[rev-vdW-DF2] reaction cyclo[CCHCHCHCH]* → CHCHCHCHC* on Si-terminated tetragonal MoSi2(112) (remark: not checked against measurements; the surface itself rearranges): ΔE_r (each adsorbed species calculated separately) = -0.31 eV